Computed values

We ran PET-OMAD-S (machine-learned potential) on BaCrO4 [I41/amd] and found that its wavenumber of the lowest-lying optical phonon at the Brillouin zone centre (negative if imaginary) is 47.66 cm-1. We ran DFT (PBEsol) on a (11-20) slab of Fe3CoNi (approx. thickness 7 Å, Ru instead of the outermost Fe) (remark: doubtful) and found that its mean density of states in a window of roughly ±0.2 eV centred on EF is 1.445 states/eV per atom, its spin polarization near the Fermi level is -8.28 % and its maximum site-projected spin moment is 2.346 μB.